Computed values

r²SCAN predicts that tetragonal La2NiZnC in P4/mmm, No. 123 has an unscreened Drude plasma frequency ħω_p of 4.31 eV, a smallest eigenvalue of the unscreened plasma frequency tensor of 3.78 eV, a lowest bulk plasmon energy of 5.87 eV, a −ε1/ε2 at 633 nm of 0.23, a solar absorptivity of the opaque material of 39 % and a luminous transmittance of a 10 nm thick film of 30 %.